- GeNaP (P6_3mc, hexagonal), (11-20) slab, thickness t = 3.6 Å: HISS EA 2.50 eV
- HfSeTe, neutral V_{Hf} defect (next to 4 Se and 2 Te) in a sheet, 27-atom supercell: r²SCAN (remark: doubtful) EA 4.64 eV
- monoclinic ZrO2 (P21/c), (110) surface, 7.3 Å film: optB88-vdW EA 2.43 eV [lab value: ZrO2 (phase not stated): electron affinity 2.07 eV]
- Al3GaN2P2 (P3m1, trigonal), (11-20) slab, thickness t = 8.7 Å: DFT-LDA EA 4.37 eV